DFT results

rhombohedral PdAl by r²SCAN+rVV10 => shear modulus 74 GPa, Young's modulus 193 GPa
Ru4Si3 in Pnma by r²SCAN => formation energy -0.55 eV per atom